Calculated properties

## antiperovskite Co3CuN
HSE12s results
largest spin moment on one atom: 2.082 μB

## SrLaAuGe (space group F-43m, cubic), substitutional antimony impurity at the germanium site (Sb_Ge), 1 of 8 replaced
DFT-PBEsol results
density of states within about 0.4 eV of the Fermi level: 0.509 states/eV per atom

## scheelite-type zirconium silicate, substitutional gallium impurity at the silicon site (Ga_Si), 1 of 10 replaced
r²SCAN+D3(BJ) results
net spin moment of the cell: 1 μB
largest spin moment on one atom: 0.072 μB

## MoCu2Ru2Ni3 (space group Pmm2, orthorhombic)
DFT-PBEsol results
longitudinal speed of sound in a polycrystal: 5.796 km/s
transverse speed of sound in a polycrystal: 2.766 km/s
elastic Debye temperature: 403.2 K

## NbVI6 (space group P-31m), neutral Ar interstitial, 24-atom cell, from the pure elements
HSE06+D3(BJ) results
remark: doubtful: it includes the strain energy of another functional's geometry
defect formation energy: 1.5 eV

## zinc metasilicate (ZnSiO3) (space group Pnma, orthorhombic), (0 0 1) facet, 9.6 Å thick
DFT-HSE06 results
electron affinity: 3.4 eV

## YZr5N6(0 1 0) surface (space group C2/m, monoclinic), 9.7 Å thick
MS-PBEl results
remark: doubtful: it includes the strain energy of another functional's geometry
surface energy: 2.7 J/m²

## ordered ZnSiP0.5SbAs0.5 (space group C2, monoclinic)
DFT-PBEsol results
mean distance from As to its 4 nearest neighbours: 2.456 Å
mean distance from Sb to its 4 nearest neighbours: 2.566 Å

## VCo2Ge (space group I4/mmm, tetragonal)
DFT-r2SCAN results
density of states within about 0.4 eV of the Fermi level: 0.576 states/eV per atom
spin polarisation near the Fermi level: 97.45 %
shear modulus (Hill average): 90.38 GPa
Young's modulus (Hill average): 238.5 GPa
elastic constant C11: 373.7 GPa
elastic constant C12: 96.60 GPa

## MgHfPtPd (space group F-43m, cubic)
AM05 results
density of states within about 0.4 eV of the Fermi level: 0.543 states/eV per atom

## Pt3Si (space group C2/m, monoclinic)
DFT-HSE06 results
density of states within about 0.4 eV of the Fermi level: 0.195 states/eV per atom

## Zr6TiC7 (space group R-3m, rhombohedral), neutral nitrogen interstitial defect (N_i), cell size N_atoms = 42
DFT (LDA) results
density of states within about 0.4 eV of the Fermi level: 0.216 states/eV per atom